Computed values

## Y5P4Sb in R-3m, -3% biaxial strain in the (10-10) plane
r²SCAN results
mean density of states in a window of roughly ±0.2 eV centred on EF: 0.142 states/eV per atom
strain energy: 24.78 meV atom⁻¹
mean in-plane stress (negative in compression): -5.513 GPa

## V2NbSe4Te2 in P3m1, at the lattice parameters of NbMo2Se4Te2
TM results
mean density of states in a window of roughly ±0.2 eV centred on EF: 0.541 states/eV per atom
spin polarization near the Fermi level: -20.21 %
maximum local spin moment: 0.971 μB

## EuPd2Si2 in P4/nmm
r²SCAN results
mean density of states in a window of roughly ±0.2 eV centred on EF: 0.983 states/eV per atom
spin polarization near the Fermi level: 57.02 %
maximum local spin moment: 6.754 μB

## Ga4InAlCu2La2 in Pmm2
r²SCAN results
mean density of states in a window of roughly ±0.2 eV centred on EF: 0.268 states/eV per atom

## Zn3Sn in Pm-3m, at the lattice parameters of SnNi3
PBEsol results
mean density of states in a window of roughly ±0.2 eV centred on EF: 0.227 states/eV per atom
mean carrier speed at the Fermi energy: 17.21 10⁵ m/s
polycrystalline shear modulus in the Voigt-Reuss-Hill approximation: 72.37 GPa
E_Hill: 201.3 GPa
elastic modulus C11: 461.2 GPa
elastic modulus C12: 229.5 GPa

## VTiSTe3 in P3m1
r²SCAN+rVV10 results
mean density of states in a window of roughly ±0.2 eV centred on EF: 0.574 states/eV per atom
spin polarization near the Fermi level: 52.18 %
maximum local spin moment: 1.724 μB

## GaAu2RhSc4 in R-3m, P = 6 GPa
PBEsol results
mean density of states in a window of roughly ±0.2 eV centred on EF: 0.640 states/eV per atom

## Hf4N3 in C2/m, -2% biaxial strain in the (001) plane
PBEsol results
mean density of states in a window of roughly ±0.2 eV centred on EF: 0.325 states/eV per atom
strain energy: 14.46 meV atom⁻¹
mean in-plane stress (negative in compression): -9.237 GPa

## Ti3Mo2Cu in P4/mmm
r²SCAN+SOC results
mean density of states in a window of roughly ±0.2 eV centred on EF: 1.067 states/eV per atom

## SnWS3Se in Pm
EV93 results
mean density of states in a window of roughly ±0.2 eV centred on EF: 0.249 states/eV per atom

## ZnCo2W in P4/mmm, (001) plane strained biaxially by -2.4%, remaining dimensions unchanged
LAK results
mean density of states in a window of roughly ±0.2 eV centred on EF: 0.548 states/eV per atom
mean carrier speed at the Fermi energy: 5.087 10⁵ m/s

## W3Ta5 in P4/mmm
MN15-L results
mean density of states in a window of roughly ±0.2 eV centred on EF: 0.901 states/eV per atom

## MoSrS3 in Pm-3m, P = 3 GPa
HSE03 results
mean density of states in a window of roughly ±0.2 eV centred on EF: 0.440 states/eV per atom

## NiSi in Pmmn, applied [010]–[100] shear of +5.4%
PBEsol results
mean density of states in a window of roughly ±0.2 eV centred on EF: 0.289 states/eV per atom
mean carrier speed at the Fermi energy: 5.661 10⁵ m/s
strain energy: 13.42 meV atom⁻¹
shear stress: 6.984 GPa

## YAgAl in P63/mmc, on the lattice of YZnAl
r²SCAN results
mean density of states in a window of roughly ±0.2 eV centred on EF: 0.600 states/eV per atom

## Bi2LaCu2Ag in P-3m1
WC results
mean density of states in a window of roughly ±0.2 eV centred on EF: 0.135 states/eV per atom

## Zn3Cu4 in Immm, P = 2.5 GPa
PBEsol results
mean density of states in a window of roughly ±0.2 eV centred on EF: 0.264 states/eV per atom

## Al2NiIr2MnTi2 in P-4m2
r²SCAN results
mean density of states in a window of roughly ±0.2 eV centred on EF: 0.371 states/eV per atom
polycrystalline shear modulus in the Voigt-Reuss-Hill approximation: 102.8 GPa
E_Hill: 266.8 GPa
elastic modulus C11: 375.1 GPa
elastic modulus C12: 111.1 GPa
elastic modulus C13: 175.2 GPa

## A15 PtTi3
r²SCAN results
mean density of states in a window of roughly ±0.2 eV centred on EF: 1.195 states/eV per atom

## BiTi2Sb3 in Fmm2
LAK results
mean density of states in a window of roughly ±0.2 eV centred on EF: 0.305 states/eV per atom

## Hf4MgC2As in P-6m2, +0.8% uniaxial strain along [0001]
LDA results
mean density of states in a window of roughly ±0.2 eV centred on EF: 0.623 states/eV per atom

## Sc2ZrNiCu2Al3 in Amm2, +2.25% biaxial strain in the (100) plane, other dimensions held
PBEsol results
mean density of states in a window of roughly ±0.2 eV centred on EF: 0.561 states/eV per atom
strain energy: 11.89 meV atom⁻¹
mean in-plane stress (negative in compression): 5.132 GPa

## CrNbF6 in P4/mmm, at the lattice parameters of NbMoF6
r²SCAN results
mean density of states in a window of roughly ±0.2 eV centred on EF: 0.423 states/eV per atom
spin polarization near the Fermi level: 17.44 %
maximum local spin moment: 3.585 μB

## PdCo5 in P-3m1
r²SCAN results
mean density of states in a window of roughly ±0.2 eV centred on EF: 0.775 states/eV per atom
spin polarization near the Fermi level: -65.24 %
maximum local spin moment: 1.979 μB

## Hf2ZnMgIr4 in I4/mmm, at the lattice parameters of Ir4MgZnAl2
r²SCAN results
mean density of states in a window of roughly ±0.2 eV centred on EF: 0.153 states/eV per atom

## Co2Rh2Y4BC in I4/mmm, -1.5% [001] uniaxial strain
PBEsol results
mean density of states in a window of roughly ±0.2 eV centred on EF: 0.811 states/eV per atom
spin polarization near the Fermi level: -2.04 %
maximum local spin moment: 0.058 μB
strain energy: 3.733 meV atom⁻¹
uniaxial stress σ (positive in tension): -4.426 GPa

## Sn2RhNiLa in P4/nmm
r²SCAN+rVV10 results
mean density of states in a window of roughly ±0.2 eV centred on EF: 0.480 states/eV per atom

## Bi2Zn in P-3m1
r²SCAN results
remark: doubtful: the cells may differ in a second way, such as a distortion that only some of them made, so their differences needn't come from the stated change
mean density of states in a window of roughly ±0.2 eV centred on EF: 0.448 states/eV per atom

## Fe2InO in I41/amd
BEEF-vdW results
remark: not the ground state
mean density of states in a window of roughly ±0.2 eV centred on EF: 0.849 states/eV per atom
maximum local spin moment: 2.504 μB

## NiMn4Ta5 in P4/mmm, (001) plane strained biaxially by +3%, remaining dimensions unchanged
GAM results
mean density of states in a window of roughly ±0.2 eV centred on EF: 0.669 states/eV per atom
strain energy: 38.70 meV atom⁻¹
mean in-plane stress (negative in compression): 14.04 GPa

## InZnTi in P6_3/mmc
r²SCAN+D3(BJ)-ATM results
mean density of states in a window of roughly ±0.2 eV centred on EF: 0.488 states/eV per atom

## V8W in I4/mmm
HSE06 results
mean density of states in a window of roughly ±0.2 eV centred on EF: 1.058 states/eV per atom